Calculated properties

* Mo2GeSe6 (space group C2/m): r²SCAN+rVV10 mean distance from the Ge site to its 6 nearest neighbours 2.524 Å
* ordered GeS0.5Se1.5 (space group #6): r²SCAN+rVV10 mean distance from the Ge site to its 6 nearest neighbours 2.520 Å
* ordered Ge0.6Sn0.4S0.6Te0.4 (space group #8): GGA-PBEsol mean distance from the Ge site to its 6 nearest neighbours 2.832 Å
* SrGe5Te6 (space group C2/m): HSE06 hybrid DFT mean distance from the Ge site to its 6 nearest neighbours 3.038 Å
* ordered Ge0.5Sn0.5SSe (space group #8): r²SCAN+D3(BJ) mean distance from the Ge site to its 6 nearest neighbours 2.513 Å
* CdZnGeO4 (space group #10): r2SCAN meta-GGA mean distance from the Ge site to its 6 nearest neighbours 1.924 Å
* ScGeIO6 (space group #149), in the ScPbIO6 lattice: r2SCAN meta-GGA mean distance from the Ge site to its 6 nearest neighbours 2.525 Å